Simulation summary

r2SCAN run on MgGa12 (Im-3), neutral Ga_i center, supercell of 26 atoms, under magnesium-rich conditions finished: defect formation energy = 0.6 eV
PBEsol run on B2 PdCu, Sn_Cu center, 1/16 substitution finished: substitution energy E_sub = -2.0 eV
r2SCAN run on YPdAuAg (100) (I-4m2), t_film = 4.2 Å (remark: doubtful) finished: N(E) within ~0.2 eV of EF = 0.399 states/eV per atom
HSE06 run on wolframite-type indium niobate (010), t_film = 5.8 Å finished: surface energy = 0.7 J/m^2